First-principles data

- Ge₂SSe (R3̄m, #166): DFT (PBE) density 4.981 g/cc, average nearest-neighbor distance 2.756 Å, lattice parameter along the a axis 3.925 Å, unit-cell edge length c 19.21 Å, average nearest-neighbor distance at the 6-coordinate Ge site 2.775 Å
- antimony(III) sulfide (Sb₂S₃) (C2/m, #12), -3% uniaxial strain along [100]: PBE+D3(BJ) (remark: doubtful) me* 0.24 m₀
- Ba₂ClP (R3̄m, #166), +3% biaxial strain in the (10-10) plane, other dimensions held: DFT (PBEsol) energy difference ΔE with respect to the unstrained lattice 11.71 meV atom⁻¹, average in-plane stress (tensile positive) 1.795 GPa
- CrMoN₂ (Pmm2, #25), -1% biaxial strain in the (001) plane: PET-OMat-S (machine-learned potential) atomic volume 9.1 Å³ per atom